Calculated properties

Compound  System  Functional  Remark  Result
CHF3 adsorbed on α-cristobalite SiO2(101) with 4.9 × 10¹⁴ single silanols per cm²  molecular adsorption, coverage 0.61 nm⁻²  ωB97M-V//r2SCAN+rVV10  the same calculation in r2SCAN+rVV10 missed its lab check  adsorption energy, defined as E(adsorbate/surface) − E(surface) − E(free adsorbate) -0.31 eV
SiH3Cl adsorbed on Mo(321)  -  RPBE//rev-vdW-DF2  the same calculation in rev-vdW-DF2 missed its lab check; some starts fell apart, so it may be short-lived  energy of adsorption (negative = exothermic) -1.43 eV; formation energy E_f with respect to gaseous SiH4, HCl and H2 -2.11 eV
EtOH adsorbed on Si(111), with one Cl on each top Si atom  molecular adsorption, coverage 0.87 nm⁻²  rev-vdW-DF2//r2SCAN+rVV10  not checked against measurements  adsorption energy, defined as E(adsorbate/surface) − E(surface) − E(free adsorbate) -0.22 eV
AlCl3 adsorbed on bare monoclinic HfO2(-111)  coverage 0.76 per nm², intact  HSE06-D3//r2SCAN+rVV10  not checked against measurements; counts from the monomer, though the vapour can be largely dimers  adsorption energy, defined as E(adsorbate/surface) − E(surface) − E(free adsorbate) -3.79 eV
iPrOH adsorbed on amorphous Al2O3 with 7.2 F per nm²  molecular adsorption, coverage 0.90 nm⁻²  r2SCAN+rVV10  not checked against measurements; one small patch, and a learned potential made the glass; the surface is metastable, as it has a lower form  adsorption energy, defined as E(adsorbate/surface) − E(surface) − E(free adsorbate) -1.76 eV
chd adsorbed on Ru(0001) precovered with 1.9 (EtCp) per nm²  1.59 nm² cell, chd: 1,3-cyclohexadiene  r2SCAN+rVV10//rev-vdW-DF2  the same calculation in rev-vdW-DF2 missed its lab check on clean surfaces  energy of adsorption (negative = exothermic) -2.45 eV
ZrCl4 on NH-terminated TiN(111), with 1 ML NH in the next-layer N sites  molecular adsorption, coverage 1.08 nm⁻²  rev-vdW-DF2  not checked against measurements; an idealized termination  adsorption energy, defined as E(adsorbate/surface) − E(surface) − E(free adsorbate) -1.42 eV